| Compound | Symmetry | Theory | Lowest optical phonon at the zone centre (negative if imaginary) [cm⁻¹] |
|---|---|---|---|
| Be5NbO6 | #12 | DFT (PBEsol) | -384.9 |